Simulation summary

compound  case  theory  remark  apparent activation barrier, referenced to the gas-phase reactant [eV]
CH3OH* dissociation to CH3O* + H* on Cl/Mo(110) with 5.3 Cl atoms/nm²  A = 1.12 nm²  rev-vdW-DF2  this method missed its lab check on clean surfaces' barriers; the layer rearranges into a higher form than its reference, and a lower one may exist; any barrier to entering the layer is left out  -0.19
CH3OH* dissociation to CH2OH* + H* on Cl/Ru(0001) with 5.9 Cl atoms/nm²  A = 1.02 nm²  r²SCAN+rVV10//rev-vdW-DF2  the same calculation in rev-vdW-DF2 missed its lab check on clean surfaces' barriers; any barrier to entering the layer is left out  -0.13